Al(CH3)3 adsorbed on Al-terminated RuAl(100) precovered with 3.1 (Cp) per nm², 1.61 nm² cell by rev-vdW-DF2 → net Bader charge on the adsorbate -0.02 e, work function change on adsorption 0.34 eV, highest harmonic wavenumber of the adsorbate 2996 cm-1
SiCl4 adsorbed on Si-terminated IrSi(011) (axes b < a < c) precovered with 2.5 CH2CHCH2 per nm², supercell area of 1.57 nm² by rev-vdW-DF2 → net Bader charge on the adsorbate -0.03 e, work function change on adsorption 0.03 eV, highest harmonic wavenumber of the adsorbate 587 cm-1